At the LDA level, InGa$_{2}$Si (indium gallium silicide) (Pmmm) (remark: doubtful: the k-mesh, or the interpolation on it, may be too coarse) shows a density of states within about 0.2 eV of the Fermi level of 0.441 states/eV per atom and a mean Fermi velocity of 9.227 10⁵ m/s.
According to GGA-PBEsol, MgGe$_{2}$ (magnesium germanide) (R-3m) has a density of states within about 0.2 eV of the Fermi level of 0.266 states/eV per atom, a mean Fermi velocity of 7.901 10⁵ m/s, a Drude plasma energy (mean over directions) of 4.891 eV, a Drude plasma energy (in the basal plane) of 4.175 eV, a Drude plasma energy (along c) of 6.074 eV and a resistivity times mean free path, ρλ (mean over directions) of 17.79 10⁻¹⁶ Ω m².
At the HSE level, ScC$_{2}$ (scandium carbide) (P6/mmm) shows a density of states within about 0.2 eV of the Fermi level of 0.238 states/eV per atom and a mean Fermi velocity of 8.682 10⁵ m/s.
According to HSE, the Ti-V-Ir compound Ti$_{2}$V$_{2}$Ir (I4/mmm) has a density of states within about 0.2 eV of the Fermi level of 0.669 states/eV per atom.